compound & case & theory & remark & result \\
\hline
gas-phase DEA reaction Si(O)H(OH) + e⁻ → SiH(OH) + O⁻ & - & r2SCAN-D4//ωB97X-D3(BJ) & not checked against measurements & thermochemical threshold at 0 K 4.97 eV \\
reaction SiH2SiH2* → 2 SiH2* on Si/Ti-terminated C54-TiSi2(131) (axes a < b < c) & - & harmonic transition-state theory on RPBE//rev-vdW-DF2 & the saddle has no imaginary mode on a rigid slab; the barrier may be too low, as DFT didn't follow the whole path & log10 k_f(200 °C) in s⁻¹ 10.0; log10 k_f(300 °C) in s⁻¹ 10.5; log10 k_f(400 °C) in s⁻¹ 10.8; log10 of the backward rate constant in site⁻¹ s⁻¹ at 300 °C and unit coverages 2.7 \\
the aqueous cleavage of the Si-N bond of Si(CH3)(OH)2-NHSiH3 (a cluster model of SiCN) by water (helped by H3PO4) & 3 further explicit waters, etchant at 1 mol/L, associative path & LC-ωPBE-D3(BJ)/SMD//B3LYP-D4 & this method missed its lab check; the change with temperature is unreliable; ωB97M-V's Si-N barriers are far below those from measured etch rates & log10 k (Eyring, per bond, k in s⁻¹, 80 °C, 1 M etchant) 4.4; log10 k (Eyring, per bond, k in s⁻¹, 160 °C, 1 M etchant) 3.9 \\
Si(100)-(2×1):Cl with one Cl per dimer atom & GeH4 adsorbed, 1.18 nm² cell & optB88-vdW//r2SCAN+rVV10 & not checked against measurements & molecular adsorption energy (negative if bound) -0.19 eV \\
α-cristobalite SiO₂ cut along the (101) plane and hydroxylated to 4.9 Q³ Si–OH groups per nm² & etch step (*O)HfF3 + HF(g) + H2O(g) → *OH + HfF4(g) + H2O(g) (HF breaking the last Hf-O back bond, with H2O as the proton's relay; once the site has reacted with 2 HF; Hf in place of the reacting Si atom; the site also has a dative bond to *OH), 1.63 nm² cell & r2SCAN+rVV10 & not checked against measurements; the reference surface relaxed to a lower form & overall reaction energy (isolated reactants to isolated products) 0.94 eV; overall reaction energy at the best site identified (reactants and products both separated) 0.84 eV; ΔE_rxn from isolated reactants to adsorbed products (before desorption) -1.45 eV; E_des (both gaseous products together) 2.39 eV \\
elementary step SiH₂N(CH₃)₂* → SiHN(CH₃)₂* + H* on the Si-terminated (011) surface of MnP-type RhSi (axes b < a < c) & - & RPBE//rev-vdW-DF2 & not checked against measurements & reaction energy with each species adsorbed separately 0.02 eV \\
gaseous HfCl2(NEt2) & name: dichloro(diethylamido)hafnium & ωB97M-V//ωB97X-D3(BJ) & - & Hf 5d character of the orbital vacated on vertical ionization 62 %; Hf 6s character of the orbital vacated on vertical ionization 31 %; vacated-MO fraction outside the free atoms' occupied AO shells (vertical ionization) 6 %; hole-orbital RMS radius (vertical ionisation) 1.6 Å \\
gaseous SrI & name: strontium monoiodide & PBE0-D3(BJ)//ωB97X-D3(BJ) & not checked against measurements; the neutral has a lower form; probably a little low, as the bonds to iodine come out too short & electron affinity (vertical) 1.11 eV \\
the reaction SiF2I2* → SiFI2* + F* on Si-terminated NiSi2(111) & - & harmonic transition-state theory on r2SCAN+rVV10//rev-vdW-DF2 & the same calculation in rev-vdW-DF2 missed its lab check on barriers; only an estimate, as no saddle converged & log10 k_f(200 °C) in s⁻¹ 6.5; log10 k_f(300 °C) in s⁻¹ 7.6; log10 k_f(400 °C) in s⁻¹ 8.3; log10 of the backward rate constant in site⁻¹ s⁻¹ at 300 °C and unit coverages -1.1; log10 of the reaction probability per gas-surface collision at 300 °C -5.5 \\
the reaction (CH3)3CNH2* → CH3C(CH3)CH3* + NH2* on Mo/N-terminated β-Mo2N(001) & - & harmonic transition-state theory on optB88-vdW//rev-vdW-DF2 & the same calculation in rev-vdW-DF2 missed its lab check on barriers & log10 k_f(200 °C) in s⁻¹ 1.0; log10 k_f(300 °C) in s⁻¹ 3.1; log10 k_f(400 °C) in s⁻¹ 4.6; log10 of the backward rate constant in site⁻¹ s⁻¹ at 300 °C and unit coverages -0.3; log10 of the reaction probability per gas-surface collision at 300 °C -0.3 \\
gaseous PbF3⁺ & singlet, cation of: lead trifluoride & ωB97X-D3(BJ) & - & distance from the lead centre to a ligand fluorine atom 1.929 Å; ∠F–Pb–F 120 deg \\
amorphous InGaZnO4 of low density (4.75 g/cm³) & Zn atom (bonded to 4 O at 1.93 to 2.02 Å), defect-free, quenched sample 3 & LAK on r2SCAN geometries & such values missed their lab check; a learned potential made the glass & C_Q (e²qQ/h) of ⁶⁷Zn -16.3 MHz \\
amorphous Si3N4 with 4.3 NH2 and 4.3 NH per nm² & reaction [C2H3O2]* + MoO2(acac)2 → acac* + [C2H3O2]MoO2(acac) (MoO2(acac)2 = bis(acetylacetonato)dioxomolybdenum) at a full inhibitor layer of acetic acid (bound by AcOH + NH2* → C2H3O2* + NH3; 4.3 per nm²), less one molecule per cell,, 1.16 nm² cell & HSE06-D3(BJ)//r2SCAN+rVV10 & not checked against measurements; a higher saddle may lie on the way; a structure isn't fully relaxed; from a constrained structure, not a true saddle; its edge-sharing tetrahedra may be unusually reactive; one patch of a glass that a learned potential made; the slab has a lower form & E_TS relative to the separated reactants 2.56 eV \\
reaction Ti(N(CH3)2)2(NH2)* → Ti(N(CH3)2)2* + NH2* on N/Ti-terminated TiN(100) & - & optB88-vdW//rev-vdW-DF2 & the same calculation in rev-vdW-DF2 missed its lab check & intrinsic activation energy of the surface step, from the adsorbed reactant 1.38 eV \\
PCl3 adsorbed on bare Co(0001) & coverage 1.19 per nm², intact & rev-vdW-DF2 & at best metastable, as a reacted form is lower in r2SCAN+rVV10 & minimum P-Co distance between adsorbate P and surface Co 2.05 Å \\
an isolated pair of neutral Li and N atoms & lowest electronic state found, head-on collision, by centre-of-mass energy & scalar-relativistic ωB97M-V & not checked against measurements & distance of closest approach r_0 at E = 1 eV 1.249 Å; distance of closest approach r_0 at E = 3 eV 1.145 Å; distance of closest approach r_0 at E = 10 eV 0.898 Å; distance of closest approach r_0 at E = 30 eV 0.634 Å; distance of closest approach r_0 at E = 100 eV 0.4205 Å; distance of closest approach r_0 at E = 300 eV 0.2741 Å \\